compound & case & functional & remark & log10 of the forward rate constant from the adsorbed state (s⁻¹) at 250 °C \\
\hline
amorphous SiO2 with 4.1 OH per nm² & reaction O-H* + SiH3Cl → O-SiH2Cl* + H2, 1.45 nm² cell, gas at 10 Pa & transition-state theory on ωB97M-V//r2SCAN+rVV10 & r2SCAN+rVV10 missed its lab check on sticking probabilities; one patch of a glass that a learned potential made; the slab has a lower form; with estimated vibrations & -0.9 \\